{"formula": "Mg2Si", "sg": "Fm-3m", "case": "+3% uniaxial strain along [001], other dimensions held", "measured": "unstrained Mg2Si (antifluorite, Fm-3m): band gap = 0.77 eV (0 K)", "xc": "r2SCAN+rVV10", "calculated band gap [eV]": 0.34}
{"formula": "AlBNP", "sg": "P3m1", "case": "+1% uniaxial strain along [11-20]", "xc": "HSE06@PBE", "calculated band gap [eV]": 2.06}
{"formula": "Be (beryllium)", "sg": "P63/mmc, #194", "case": "-1.2% uniaxial strain parallel to [0001]", "xc": "optB88-vdW", "resistivity times mean free path, ρλ (along c) [10⁻¹⁶ Ω m²]": 23.32, "energy relative to the unstrained cell [meV/atom]": 1.364, "uniaxial stress, positive in tension [GPa]": -4.248}
{"formula": "fluorite-type cobalt disilicide", "xc": "PBEsol", "calculated band gap [eV]": 0.00}
{"formula": "wolframite-type scandium tantalate", "xc": "LDA", "volume [Å³ per atom]": 11.2}
{"formula": "GaAlN2", "sg": "R3m, #160", "case": "+1.6% (0001) biaxial strain", "xc": "PBE0@PBE", "calculated band gap [eV]": 4.47}
{"formula": "SiGe", "sg": "P-6m2, #187", "case": "-3.6% (10-10) biaxial strain", "xc": "Tersoff (force field)", "volume [Å³ per atom]": 20.2}
{"formula": "ScPb3Se4", "sg": "Pm-3m, #221", "xc": "LAK", "remark": "doubtful: it includes the strain energy of another functional's geometry", "energy of formation [eV per atom]": -0.73}